Computed values

| Crystal | Space group | Case | Theory | Computed energy gap [eV] |
|---|---|---|---|---|
| Ag<sub>2</sub>ScF<sub>5</sub> | Immm | cell parameters taken from Ag<sub>2</sub>AlF<sub>5</sub> | DFT-r2SCAN | 1.9 |
| Ba<sub>2</sub>YZrO<sub>6</sub> | C2/m | ε<sub>biax</sub> = -1.2% in the (001) plane | DFT-HSE06 | 0.0 |